Calculated properties

compound & space group & case & functional & remark & result \\
\hline
CdZnSn2O6 & R3 & neutral tin vacancy (site 2 of 2), 40-atom supercell & LDA & - & theoretical widest gap near the Fermi level 0.703 eV; theoretical gap between filled and empty levels 0.000 eV \\
Ga3P2As & Cmc21 & (110) facet, film thickness 7.6 Å & PBEsol & - & mean distance to the nearest neighbour 2.334 Å; distance between the film's outermost nuclei 7.113 Å; shortest distance between two atoms 2.289 Å \\
trigonal GeSb4Te7 & - & phosphorus-for-tellurium substitution (site 3 of 4), substituted fraction x = 1/21 & rev-vdW-DF2 & - & substitution energy 0.93 eV \\
ordered Si0.5Ge0.5 & Cm & bismuth-for-germanium substitution (site 2 of 6), Bi doping level: 16.7% & PBEsol & - & lattice constant a 9.885 Å; lattice constant b 3.951 Å; lattice constant c 15.55 Å; mean distance from the doped site to its 4 nearest neighbours 2.678 Å; change in volume per atom 6.554 % \\
Be3Te2S & Cc & - & LDA & - & volume 18.6 Å³/atom \\
Be2Al3GaO8 & Pm & neutral oxygen vacancy (site 5 of 8), pure-element reservoirs, 42-atom supercell & PW91 & doubtful: it includes the strain energy of another functional's geometry & defect formation energy 6.41 eV \\
GaS & - & 2D form & PBE & - & lattice constant a 3.645 Å; lattice constant b 6.311 Å; mean distance to the nearest neighbour 2.372 Å; height between the outermost atoms 4.669 Å; mean distance from Ga to its 4 nearest neighbours 2.399 Å \\
BiSb7 & R3m & neutral antimony vacancy (site 2 of 3), 32-site supercell, μ_Sb at the Sb-rich limit & LAK & doubtful: it includes the strain energy of another functional's geometry & defect formation energy 1.35 eV \\
δ′-NbN & P63/mmc & (10-10) surface, 7.5 Å film & PBEsol & - & surface energy 2.33 J/m2 \\
AuSe & C2/m & (010) facet, film thickness 7.5 Å & LDA & - & density of states within about 0.2 eV of the Fermi level 0.313 states/eV per atom \\
MnP-type IrSi & - & (100) facet, film thickness 8.3 Å & PBEsol & - & mean distance to the nearest neighbour 2.384 Å; distance between the film's outermost nuclei 7.277 Å; shortest distance between two atoms 2.357 Å \\
Re3Ir & I4/mmm & (100) facet, film thickness 7.7 Å & PBEsol & - & surface energy 3.93 J/m2 \\
TaWMoS6 & Cm & neutral S vacancy (site 3 of 6), 27-atom cell, from the pure elements & r2SCAN & doubtful: it includes the strain energy of another functional's geometry & defect formation energy 3.11 eV \\
In3GaPAs3 & Pmm2 & neutral As-on-Ga antisite, 32-atom cell, from the pure elements & PBE & doubtful: it includes the strain energy of another functional's geometry & defect formation energy 1.97 eV \\
FeCoNi2 & Pmmm & (110) facet, film thickness 4.0 Å & PBE & doubtful: it includes the strain energy of another functional's geometry & surface energy 1.90 J/m2 \\
SnC & P3m1 & oxygen-for-carbon substitution (site 1 of 3), substituted fraction x = 1/12 & PBE & - & lattice constant a 3.588 Å; lattice constant c 9.246 Å; mean distance from the doped site to its nearest neighbour 1.454 Å; change in volume per atom 1.581 % \\